Simulation summary

* Mg2GeSi2O8 in C2/m, (001) surface, 22.9 Å film: PBEsol calculated energy band gap 2.54 eV
* CeY3Rh4P4 in #5: PET-OMat-S (machine-learned potential) atomic volume 18.8 A^3/atom
* V4InC2As(11-20) surface in #187, 7.6 Å film: HISS calculated energy band gap 0.00 eV
* Y4SnSiS2 in I-4m2: vdW-DF2 near-Fermi-level density of states (DOS, window half-width ≈ 0.4 eV) 0.257 states/eV per atom, mixing enthalpy with respect to I41/amd Y2SiS and I41/amd Y2SnS 19.61 meV per atom
* In5GaAs2Sb4 in #1, Se_As, 1 in 6: r²SCAN cell parameter a 6.319 angstrom, unit cell dimension b 7.746 angstrom, unit cell dimension c 9.065 angstrom, mean dopant-site bond length (CN = 4) 2.750 angstrom, relative variation of the volume per atom 0.891 %
* CdZn2STe2 in #21, neutral Cu_i, 24-atom cell, from the pure elements: r2SCAN+D4 E_form 1.28 eV
* CaAuSb, (10-10) film, about 8 Å thick, with In for the outermost Au: PBEsol calculated energy band gap 0.00 eV
* Ti7FeCo5 in #8: PBEsol density 6.774 g/cm3, avg. NN distance rNN 2.460 angstrom, cell parameter a 8.433 angstrom, unit cell dimension b 4.872 angstrom, unit cell dimension c 8.640 angstrom, β angle of the conventional unit cell 108.8 deg
* Pb2Sn2S3Se in #99, neutral Se_S (site 1 of 3), 32-atom cell: MGGAC (remark: doubtful: the cells may differ in a second way, such as a distortion that only some of them made, so their differences needn't come from the stated change) calculated largest spacing between adjacent energy levels near the Fermi level 0.216 eV
* Sr4YPt4 in C2/m: PET-OMAD-S (machine-learned potential) (remark: doubtful: it relaxed to a cell whose proportions differ from the given one's by over 8%) ΔHf -0.74 eV atom⁻¹
* TlSe-type InGaSe2 in I4/mcm, (100) surface, 8.1 Å film: r2SCAN+D3(BJ)-ATM work function 5.12 eV
* LaZn5Ga7 in #5, neutral v_Zn (next to 6 Ga and 4 Zn), 26-atom cell: r²SCAN avg. 1NN radial relaxation around the defect (+ outward, − inward) -0.119 angstrom, maximum host-atom displacement 0.316 angstrom
* NbMo3S4Se4 in P-6m2, Sb substituting for Mo (next to 3 S and 3 Se), 16.7% Sb: r2SCAN+rVV10 near-Fermi-level density of states (DOS, window half-width ≈ 0.4 eV) 0.251 states/eV per atom
* pyrite PtN2, Mn_Pt, 1 in 16: HSE06 (remark: doubtful: it includes the strain energy of another functional's geometry) substitution energy E_sub -0.60 eV
* La2Au2CuPt3 in #8: PBEsol near-Fermi-level density of states (DOS, window half-width ≈ 0.4 eV) 0.426 states/eV per atom, mixing enthalpy with respect to Cmcm LaAuCu2 and Cmcm LaAuPt2 -54.47 meV per atom
* CaZnGa3 in #119: HSE12 calculated energy band gap 0.00 eV
* Pd6AuIn8 in #148, neutral v_Pd, 30-atom cell: HSE06 near-Fermi-level density of states (DOS, window half-width ≈ 0.4 eV) 0.327 states/eV per atom
* SrSnHf2O6 in #146, neutral v_O (next to 2 Hf and 1 Sn), 30-atom cell, from the pure elements: SCAN+rVV10 (remark: doubtful: it includes the strain energy of another functional's geometry) E_form 5.80 eV
* Ti2CGe in #166, W_Ti, 1 in 14: HSE06 near-Fermi-level density of states (DOS, window half-width ≈ 0.4 eV) 0.412 states/eV per atom
* Fe3Co4Ge in P4/mmm, Pt substituting for Co, 1 in 16: r²SCAN near-Fermi-level density of states (DOS, window half-width ≈ 0.4 eV) 0.392 states/eV per atom, spin polarization near EF -25.66 %, total spin magnetic moment of the cell 63.07 Bohr magnetons, maximum local spin moment 3.195 Bohr magnetons
* InGa3P2As2 in Pmm2, neutral H interstitial, 32-atom cell, from the pure elements: PBEsol E_form 1.58 eV
* YRh2As2 in #129, neutral v_Y, 30-atom cell, from the pure elements: PET-OMAD-S (machine-learned potential) E_form 3.83 eV
* CaLa2InO in #123: r2SCAN+D3(BJ) near-Fermi-level density of states (DOS, window half-width ≈ 0.4 eV) 0.534 states/eV per atom
* Ta4WC5 in #139: r²SCAN ΔHf -0.54 eV atom⁻¹